DFT results

Q: What does HSE06 ΔSCF on r²SCAN geometries give for an O atom (neighbours Ga at 1.95 Å (which has 5 O), Zn at 2.06 Å (4 O), In at 2.12 Å (5 O), In at 2.29 Å (5 O); 1.58 Å from the defect) at an O vacancy (charge +2; the missing O was bonded to 1 In, 1 Ga and 2 Zn; nearest metals Ga at 2.0 Å, Zn at 2.1 Å, Zn at 2.2 Å, In at 2.4 Å and Ga at 3.5 Å) in amorphous InGaZnO4 (remark: not checked against measurements; a learned potential made the glass; without the cell's charged background, about 0.2 eV higher per unit of positive charge)?
A: The O 1s chemical shift in binding energy, referenced to the average of all O sites in the defect-free film is 0.60 eV.